Simulation summary

Q: What does r2SCAN give for a dilute Cu solute in Fe5Co3 in Im-3m?
A: The enthalpy of solution of Cu is 0.60 eV, the heat of solution of copper at its solubility limit is 0.60 eV, the Cu impurity relaxation volume Ω_rel is 0.9 Å³ and the change in heat of solution ΔH_sol on going from the elemental reference to saturation is 0.00 eV.

Task: estimate the r2SCAN result for Cu in dilute solid solution in Hf3WC4 in R-3m.
Answer: enthalpy of solution of Cu 3.05 eV, heat of solution of copper at its solubility limit 3.05 eV, Cu impurity relaxation volume Ω_rel 10.5 Å³ and change in heat of solution ΔH_sol on going from the elemental reference to saturation 0.00 eV

Q: What does r2SCAN give for a dilute Cu solute in Sc3Zr2CN4 in R-3m?
A: The enthalpy of solution of Cu is 2.97 eV, the heat of solution of copper at its solubility limit is 3.05 eV, the Cu impurity relaxation volume Ω_rel is 9.0 Å³ and the change in heat of solution ΔH_sol on going from the elemental reference to saturation is 0.08 eV.

Task: estimate the r2SCAN result for Cu in dilute solid solution in PaB2 in P6/mmm.
Answer: enthalpy of solution of Cu 1.67 eV, heat of solution of copper at its solubility limit 1.76 eV, Cu impurity relaxation volume Ω_rel 9.1 Å³ and change in heat of solution ΔH_sol on going from the elemental reference to saturation 0.08 eV

Task: estimate the r2SCAN result for Cu in dilute solid solution in Ti4VC5 in I4/m.
Answer: enthalpy of solution of Cu 2.81 eV, heat of solution of copper at its solubility limit 2.81 eV, Cu impurity relaxation volume Ω_rel 9.5 Å³ and change in heat of solution ΔH_sol on going from the elemental reference to saturation 0.00 eV

Task: estimate the r2SCAN result for Cu in dilute solid solution in Ta4CrSi3 in I4/mcm.
Answer: enthalpy of solution of Cu 0.72 eV, heat of solution of copper at its solubility limit 0.86 eV, Cu impurity relaxation volume Ω_rel 0.0 Å³ and change in heat of solution ΔH_sol on going from the elemental reference to saturation 0.14 eV

Q: What does r2SCAN give for Cu in dilute solid solution in pentatungsten trisilicide (W5Si3) in P4/nmm?
A: The enthalpy of solution of Cu is 0.75 eV, the heat of solution of copper at its solubility limit is 0.75 eV and the Cu impurity relaxation volume Ω_rel is -0.4 Å³.

Task: estimate the r2SCAN result for Cu in dilute solid solution in TiWC2 in R3m.
Answer: enthalpy of solution of Cu 3.73 eV, heat of solution of copper at its solubility limit 3.73 eV, Cu impurity relaxation volume Ω_rel 0.0 Å³ and change in heat of solution ΔH_sol on going from the elemental reference to saturation 0.00 eV

Q: What does r2SCAN give for Cu in dilute solid solution in Tc3Si in P42/n?
A: The enthalpy of solution of Cu is 0.63 eV, the heat of solution of copper at its solubility limit is 0.63 eV, the Cu impurity relaxation volume Ω_rel is -2.3 Å³ and the change in heat of solution ΔH_sol on going from the elemental reference to saturation is 0.00 eV.

Task: estimate the r2SCAN result for Cu in dilute solid solution in Ta2MoSi in P42/n.
Answer: enthalpy of solution of Cu 0.63 eV, heat of solution of copper at its solubility limit 0.63 eV, Cu impurity relaxation volume Ω_rel -6.5 Å³ and change in heat of solution ΔH_sol on going from the elemental reference to saturation 0.00 eV

Q: What does r2SCAN give for a dilute Cu solute in Mo2N in I41/amd?
A: The enthalpy of solution of Cu is 0.85 eV, the heat of solution of copper at its solubility limit is 0.85 eV, the Cu impurity relaxation volume Ω_rel is -0.8 Å³ and the change in heat of solution ΔH_sol on going from the elemental reference to saturation is 0.00 eV.

Q: What does r2SCAN give for Cu in dilute solid solution in MoFe3B4 in Pmmn?
A: The enthalpy of solution of Cu is 1.07 eV, the heat of solution of copper at its solubility limit is 1.07 eV, the Cu impurity relaxation volume Ω_rel is 0.6 Å³ and the change in heat of solution ΔH_sol on going from the elemental reference to saturation is 0.00 eV.

Q: What does r2SCAN give for a dilute Cu solute in Ru2B3 in P63/mmc?
A: The enthalpy of solution of Cu is 2.08 eV, the heat of solution of copper at its solubility limit is 2.08 eV, the Cu impurity relaxation volume Ω_rel is -0.7 Å³ and the change in heat of solution ΔH_sol on going from the elemental reference to saturation is 0.00 eV.

Q: What does r2SCAN give for Cu in dilute solid solution in VFe3B4 in P21/m?
A: The enthalpy of solution of Cu is 1.03 eV, the heat of solution of copper at its solubility limit is 1.03 eV, the Cu impurity relaxation volume Ω_rel is -1.7 Å³ and the change in heat of solution ΔH_sol on going from the elemental reference to saturation is 0.00 eV.

Task: estimate the r2SCAN result for Cu in dilute solid solution in Ta2BC in Cmcm.
Answer: enthalpy of solution of Cu 1.59 eV, heat of solution of copper at its solubility limit 1.59 eV, Cu impurity relaxation volume Ω_rel 6.7 Å³ and change in heat of solution ΔH_sol on going from the elemental reference to saturation 0.00 eV

Q: What does r2SCAN give for Cu in dilute solid solution in Fe3Co5 in Cmmm?
A: The enthalpy of solution of Cu is 0.29 eV, the heat of solution of copper at its solubility limit is 0.29 eV, the Cu impurity relaxation volume Ω_rel is -0.5 Å³ and the change in heat of solution ΔH_sol on going from the elemental reference to saturation is 0.00 eV.

Q: What does r2SCAN give for Cu in dilute solid solution in W8Al in I4/mmm?
A: The enthalpy of solution of Cu is 0.80 eV, the heat of solution of copper at its solubility limit is 0.99 eV, the Cu impurity relaxation volume Ω_rel is -2.9 Å³ and the change in heat of solution ΔH_sol on going from the elemental reference to saturation is 0.19 eV.

Q: What does r2SCAN give for Cu in dilute solid solution in Ti16C5N3 in Cm?
A: The enthalpy of solution of Cu is 1.99 eV, the heat of solution of copper at its solubility limit is 2.34 eV, the Cu impurity relaxation volume Ω_rel is 10.4 Å³ and the change in heat of solution ΔH_sol on going from the elemental reference to saturation is 0.35 eV.

Q: What does r2SCAN give for Cu in dilute solid solution in Co4Ir5 in Immm?
A: The enthalpy of solution of Cu is 0.25 eV, the heat of solution of copper at its solubility limit is 0.25 eV, the Cu impurity relaxation volume Ω_rel is 1.2 Å³ and the change in heat of solution ΔH_sol on going from the elemental reference to saturation is 0.00 eV.

Task: estimate the r2SCAN result for Cu in dilute solid solution in MgTi4C3N2 in R-3m.
Answer: enthalpy of solution of Cu 3.23 eV, heat of solution of copper at its solubility limit 3.34 eV, Cu impurity relaxation volume Ω_rel 9.9 Å³ and change in heat of solution ΔH_sol on going from the elemental reference to saturation 0.11 eV

Q: What does r2SCAN give for Cu in dilute solid solution in Hf3Ti3C2N3 in Cm?
A: The enthalpy of solution of Cu is 2.79 eV, the heat of solution of copper at its solubility limit is 2.89 eV and the Cu impurity relaxation volume Ω_rel is 10.4 Å³.

Task: estimate the r2SCAN result for Cu in dilute solid solution in Hf9V11Si10 in P4.
Answer: enthalpy of solution of Cu 1.17 eV, heat of solution of copper at its solubility limit 1.17 eV, Cu impurity relaxation volume Ω_rel -0.4 Å³ and change in heat of solution ΔH_sol on going from the elemental reference to saturation 0.00 eV

Q: What does r2SCAN give for Cu in dilute solid solution in WMo2C3 in P63/mmc?
A: The enthalpy of solution of Cu is 0.59 eV, the heat of solution of copper at its solubility limit is 0.59 eV, the Cu impurity relaxation volume Ω_rel is -3.6 Å³ and the change in heat of solution ΔH_sol on going from the elemental reference to saturation is 0.00 eV.

Q: What does r2SCAN give for Cu in dilute solid solution in VFeB6 in P63/mmc?
A: The enthalpy of solution of Cu is 1.43 eV, the heat of solution of copper at its solubility limit is 1.43 eV, the Cu impurity relaxation volume Ω_rel is -0.8 Å³ and the change in heat of solution ΔH_sol on going from the elemental reference to saturation is 0.00 eV.